Calculated properties

Formula & Space group & Case & Functional & Remark & Result \\
\hline
Ru-Al compound RuAl & Pm-3m, no. 221 & randomly distributed Al vacancies, 11.8 per 100 lattice sites, or 24% of the Al sites, begun with parallel moments & PBEsol & relaxed without spin & ρ_calc 8.14 g/cm3; volume change relative to the perfect crystal with the same number of lattice sites (uncertainty at least 0.5 percentage points) -5.9 % \\
Si & - & nearest-neighbor Au_Si–Mn_i pair, charge 0, spin 2, about Cs symmetry, nucleus: Si with 4 Si at 2.35 to 2.42 Å and 1 Mn at 2.77 Å, 2.77 Å from the atom with the most spin & DD-PBE0 on HSE06 geometries & sensitive to the k-mesh & local spin population from Voronoi analysis 0.032 electrons \\
porous organosilica glass (SiCOH) with Me/Si = 2/3 (simulation cell: Si27C18O45H54) & - & one NO molecule, at one cell's bottleneck, centred 3.03 Å from the nearest atom of the undisturbed glass, closest contact O to H 2.99 Å & PBE0-D3(BJ) on r2SCAN+rVV10 geometries & not checked against measurements; the glass is a bond-switching model; the search can miss sites where the gas takes an electron or reacts; a lower path may be missing; the top is approximate, as no saddle converged & gas permeation barrier, taken as the maximum insertion energy along the easiest path through the glass with respect to the free gas -0.11 eV; migration energy Em (deepest site to the peak of the lowest-barrier path across the glass) 0.09 eV \\
the aqueous reaction SiF3(NHCH3) + H2O → CH3(NH2) + SiF3(OH) & - & undissociated molecules at 1 mol/L in pure water, no explicit solvent & ωB97M-V/SMD//B3LYP-D4 & checked against only a few measurements & ΔrG(25 °C) -38.4 kJ mol⁻¹; ΔE_rxn (electronic) -28.3 kJ mol⁻¹ \\
gas-phase reaction Al(C2H5)2I + HI → Al(C2H5)I2 + C2H6 & - & - & PBE0-D3(BJ)//ωB97X-D3(BJ) & the same calculation in ωB97M-V missed its lab check on activation energies & enthalpy of activation at 298 K (singlet pathway, from separated reactants) -11.3 kJ mol⁻¹ \\
Ta/Ti(0001) (single adatom, 1.5% biaxial compression) & - & - & RPBE & the same calculation in r2SCAN+rVV10 missed its lab check on metal adatoms; functionals disagree on its spin & E_ads (vs. isolated atom, negative = bound) -5.606 eV \\
β-Ga2O3 & C2/m, no. 12 & nearest-neighbor Hf_Ga–Va_Ga pair, on the Ga site with 4 O neighbours at a mean 1.84 Å and the Ga site with 4 O neighbours at a mean 1.84 Å, net spin 1 μB at charge -1 and 0 μB at charge -2, in a metastable form at charge -1 & r²SCAN & it has rearranged away from the named sites; one charge is never the lowest (negative U); this method missed its lab check & ε(−/2−) − Ev 0.71 eV; Ec − ε(−/2−) 2.31 eV \\
SiH2I2 adsorbed at 5.7 I nm⁻² precoverage on the Ni-terminated δ-Ni2Si(100) surface (axes b<a<c) & - & 1.05 nm² cell & optB88-vdW//rev-vdW-DF2 & the same calculation in rev-vdW-DF2 missed its lab check on clean surfaces; an adsorbed state may be short-lived; an adsorbate has partly split; it may split as it lands & change in adsorption energy relative to the clean surface (positive = weaker binding) 1.46 eV \\
fluorinated wurtzite ZnO(10-10) (11.9 F nm⁻²) & - & etch step HBr(g) → Br (on 2 Zn) + H (on 1 O), with the surface's O-Zn formed, and F-Zn and O-Zn parted (HBr splitting its H-Br bond, starting over Zn and O), 1.34 nm² cell & r2SCAN+rVV10 & the surface is metastable, as it has a lower form & slab HOMO energy vs. vacuum before the reaction step -7.96 eV; LUMO level of the slab before the etch step (E_vac = 0) -6.21 eV; shift in the cell's outward dipole moment in the adsorbed-product state, referenced to the surface before the step 0.13 e Å \\
amorphous In-Ga-O with In:Ga = 2:1 & - & O atom (bonded to 3 In and 1 Ga; 3.67 Å from the defect) at two interstitial H from a split H2 (charge 0; as one H on metal and a hydroxyl; the metals nearest to either H are In at 1.7 Å, Ga at 2.5 Å, In at 2.7 Å, In at 2.8 Å and In at 3.0 Å) & r²SCAN & not checked against measurements; a learned potential made the glass; with the core hole its sign may differ & initial-state ΔBE(O 1s) vs. the O mean in the defect-free film 0.65 eV; ΔEB(O 1s, initial state) with respect to the same site in the defect-free cell 0.14 eV \\
α-cristobalite SiO2(101) with 4.9 single silanols per nm² & - & reaction Fe(CO)5 → Fe(CO)4* + CO (neutral ligand's displacement), 1.63 nm² cell & r2SCAN+rVV10 & - & difference in zero-point energy between the transition state and the adsorbed state -0.08 eV; ZPE correction to the transition state energy, referenced to the separated reactants -0.06 eV; ΔE_ZPE of adsorption, prior to reaction 0.02 eV; zero-point correction to ΔE_rxn, from the separated reactants to the separated products -0.06 eV \\
diamond (C) & - & nearest-neighbor Al_C–Va_C pair, charge -2, spin 1/2, about C2h symmetry & HSE06 & - & net spin magnetization summed over all Al sites 0.02 electrons; net spin magnetization summed over all C sites 0.98 electrons \\
m-ZrO2 & - & nearest-neighbor C_O–C_O pair, charge +1, spin 1/2, on the O site with 3 Zr at a mean 2.09 Å and the O site with 3 Zr at a mean 2.09 Å, about C1 symmetry, nucleus: Zr with 6 O at 2.04 to 2.29 Å and 1 C at 2.36 Å, 3.27 Å from the atom with the most spin & PBEsol on HSE06 geometries & hardly checked against measurements for such a metal; the orbital term is left out, and may be large; the isotropic part lacks core polarization & axial hyperfine parameter b of ⁹¹Zr (defined by A∥ = a + 2b) -4.61 MHz \\
polar Pca2₁ ZrO2 containing Ga on 6.25% of cation sites together with compensating O-site vacancies on 1.56% of O sites & - & (111) film at +2% biaxial strain, one quasi-random Zr30Ga2O63 cell, lowest unconstrained path found for polarization reversal in 32 formula units & HSE06 on r2SCAN+rVV10 geometries & not checked against measurements; the saddle is unconfirmed; may be too low & ferroelectric switching barrier 59.9 meV per formula unit \\
elementary step *N2H4 → 2 *NH2 on Mo(321) in the presence of 3.0 preadsorbed (CH3)3CN species per nm² & - & 1.67 nm² cell & harmonic transition-state theory on optB88-vdW//rev-vdW-DF2 & the same calculation in rev-vdW-DF2 missed its lab check on clean surfaces' barriers; the layer has a lower arrangement that the search missed; the layer rearranges into a higher form than its reference, and a lower one may exist; the search may have missed a lower arrangement of the layer & log10 of the forward rate coefficient in s⁻¹ at 200 °C 12.3; log10 of the forward rate coefficient in s⁻¹ at 300 °C 12.6; log10 of the forward rate coefficient in s⁻¹ at 400 °C 12.7; log10 of the reverse rate coefficient in s⁻¹ per surface site at 300 °C, for unit coverages of the reacting species -17.7 \\
substitutional Cu on the Si site at the Σ3 (112)[1-10] symmetric tilt grain boundary in CoSi2 (fluorite structure) & - & one solute atom per 1.04 nm² & r²SCAN & not checked against measurements; the fracture surfaces are metastable & Δ(2γ_int) per solute atom in the Rice-Wang model, solute at its most stable site on either fracture surface (negative = embrittling) -0.16 eV; ΔW_sep (solute at its lowest-energy fracture-surface site) -0.02 J m⁻²; segregation energy at the free surface for the solute in its preferred site on either fracture surface, zero at a substitutional site in bulk CoSi2 (negative = segregates) -1.36 eV \\